Calculated properties

[DFT-r2SCAN] cubic NbFe₄Ga (F4̄3m): interband ε2 (0.5 eV) = 72, interband ε2 (0.75 eV) = 60, interband ε2 (1 eV) = 39, interband ε2 (1.25 eV) = 38, interband ε2 (1.5 eV) = 36, interband ε2 (2 eV) = 22
[DFT-r2SCAN] monoclinic Ba₂Ni₅Si₄ (C2/m): formation energy = -0.55 eV per atom